Computed values

| crystal | space group | theory | result |
|---|---|---|---|
| Ra2SrSe3 | P-3m1 | r2SCAN+rVV10 | hole mass (in the ab plane) 0.98 m_e; hole mass (along c) 1.0 m_e |
| beta-HfNBr | R-3m | r2SCAN+rVV10 | distance to the next valence band 0.70 eV |
| Rb4P2O7 | P6_3/mmc | DFT (r2SCAN) | electron effective mass 0.57 electron masses |
| Rb2(O2)F2 | P2_1/c | DFT (r2SCAN) | electron density of states mass 12 m_e; effective density of conduction states at 300 K 1.1e+21 per cm³; distance to the next conduction band of its spin 0.00 eV; distance to the conduction bottom of the other spin 4.29 eV; hole mass 3.5 m_e; hole density of states mass 18 m_e |